| Crystal | Space group | System | Method | Remark | Principal ²⁹Si hyperfine value (smallest in size) [MHz] | Principal ²⁹Si hyperfine value (middle in size) [MHz] | Principal ²⁹Si hyperfine value (largest in size) [MHz] |
|---|---|---|---|---|---|---|---|
| 4H-SiC | P63mc | B on C's site next to Cl on C's site, 4H polytype, charge -1, spin 1/2, on the hexagonal site of C and the quasi-cubic site of C, about C1 symmetry, nucleus: Si with 4 C at 1.89 to 1.90 Å and 1 Si at 2.65 Å, 2.65 Å from the atom with the most spin | HSE06 hybrid DFT | the isotropic part lacks core polarization | -22.4 | -22.6 | -25.9 |
| β-Si3N4 | - | complex of Ti at the Si position and C at the Si position, charge -1, spin 1/2, about Cs symmetry, nucleus: Si with 4 N at 1.73 to 1.74 Å, 4.74 Å from the atom with the most spin | HSE06 hybrid DFT | the isotropic part lacks core polarization | -3.37 | -3.48 | -4.49 |
| zinc blende SiGe | - | vanadium interstitial defect, an ordered alloy, charge 0, spin 1/2, about C3v symmetry, nucleus: Si with 4 Ge at 2.40 Å, 9.93 Å from the atom with the most spin, mean of 3 alike | HSE06 hybrid DFT | the ground state is unsure; the isotropic part lacks core polarization | 6.45 | 6.83 | 7.11 |
| Si | - | complex of a substitutional In impurity and a substitutional Au impurity, charge 0, spin 1, about C3v symmetry, nucleus: Si with 4 Si at 2.35 to 2.36 Å, 5.72 Å from the atom with the most spin, mean of 3 alike | HSE06 hybrid DFT | the ground state is unsure; the isotropic part lacks core polarization | -4.33 | -4.51 | -9.01 |